Task: estimate the r²SCAN result for In1 Mn1 Na1 S3 (space group P63mc).
Answer: net magnetic moment μ 0.0 μ_B/atom